First-principles data

| Compound | Space group | System | Method | Computed band gap [eV] | measured |
|---|---|---|---|---|---|
| rock-salt CsCl | - | - | HSE06@PBE | 6.10 | CsCl (Pm-3m): band gap = 8.0 eV |
| orthorhombic W$_{3}$ReO$_{12}$ | No. 38 | - | LAK | 0.00 | - |
| monoclinic NbW$_{3}$S$_{3}$Se$_{5}$ | No. 6 | +3.6% biaxial strain in (001), no Poisson relaxation | r²SCAN+rVV10 | 0.00 | - |
| Bi$_{2}$ScSbTe$_{6}$ | - | freestanding sheet | DFT-HSE06 | 1.33 | - |